First-principles data

antipolar o-Hf0.5Zr0.5O2 (Pbca) with 6.25% La cation substitution compensated by 1.56% vacancies on the O sublattice, epitaxially strained to the (001) plane of the polar phase at 0% biaxial strain, in its own lowest-energy orientation, single Hf15Zr15La2O63 SQS; PBEsol (remark: not checked against measurements); shortest cell edge in the pseudocubic setting: 5.060 angstrom; bpc (apc ≤ bpc ≤ cpc): 5.090 angstrom; longest pseudocubic axis: 5.271 angstrom
monoclinic Hf0.5Zr0.5O2 (P21/c) with 6.25% of its metal sites occupied by Sn and 1.56% of its O sites empty, the vacancies being uncompensated, zero stress, one Hf15Zr15Sn2O63 special quasirandom structure (SQS); PBEsol (remark: not checked against measurements); shortest cell edge in the pseudocubic setting: 5.101 angstrom; bpc (apc ≤ bpc ≤ cpc): 5.200 angstrom; longest pseudocubic axis: 5.286 angstrom